{"compound": "Sn GB diffusion in bcc Mo (along the Σ3(112)[1-10] STGB)", "method": "r²SCAN", "remark": "this method missed its lab check", "E_m of the substitutional Sn–Mo vacancy pair along [1-10] [eV]": 1.84, "E_m of the substitutional Sn–Mo vacancy pair along [11-1] [eV]": 1.58}